First-principles data

r²SCAN run on O12 Sc2 W3 [R32] finished: net moment = 0.00 μB/atom
r²SCAN run on F3 La4 N3 [Pmma] finished: net moment = 0.00 μB/atom